Simulation summary

tetragonal Ga$_{6}$ScY (P4/mmm) / DFT-r2SCAN / volume per atom 18.0 Å3/atom
orthorhombic GaIn$_{2}$MgSn$_{2}$ (Ibam) / PET-OMat-S (machine-learned potential) / volume per atom 26.5 Å3/atom
trigonal Au$_{2}$CaSn$_{2}$Y (P$\bar{3}$m1) / SOGGA / volume per atom 23.0 Å3/atom
Fe3Pt2Pd3 (P-4m2) / SevenNet-l3i5 (machine-learned potential) / volume per atom 14.1 Å3/atom
rhombohedral Al$_{2}$Fe$_{5}$ (R$\bar{3}$m) / DFT-PBEsol / volume per atom 11.6 Å3/atom
monoclinic ordered PbS$_{0.25}$Se$_{0.25}$Te$_{0.5}$ (C2) / DFT-HSE06 / volume per atom 31.8 Å3/atom
orthorhombic N$_{2}$O$_{6}$Sr$_{4}$TaV (Amm2) / DFT-PBEsol / volume per atom 13.9 Å3/atom
orthorhombic PtSi$_{2}$Ti (Pmmm) / DFT-r2SCAN / volume per atom 14.1 Å3/atom